hexagonal CaPtP (P6$_{3}$/mmc, hexagonal) / PBEsol / formation energy -1.1 eV/atom